ZnInGaS4 (I-4); r²SCAN; specific heat c_v at 298 K 0.415 J g⁻¹ K⁻¹